Boltzmann equation in r2SCAN+U run on CaCo5O10 (P-1) (remark: without scattering by spins) finished: maximum-to-minimum directional phonon thermal conductivity ratio at room temperature from r²SCAN+U = 9.4, lattice thermal conductivity κ_l along the lowest-conductivity direction, calculated with r²SCAN+U at room temperature = 4.26 W m⁻¹ K⁻¹, r2SCAN+U BTE lattice thermal conductivity κ_lat at room temperature, averaged over x, y and z = 27.24 W m⁻¹ K⁻¹